Computed values

One impact of a neutral 35 eV Ar atom on Si(100)-2×1 fully covered by F-Si-Si-F dimers (incident along the normal, on a line that passes 1.31 Å from Si 2.5 Å below the top and 0.63 Å from Si 3.9 Å below the top, slab at 0 K, at the moment of the greatest force on the projectile) was studied in RPBE on r2SCAN geometries (remark: not checked against measurements; one trajectory, not a mean), where its potential energy (relative to the slab at rest and the projectile far away) equals 18.99 eV.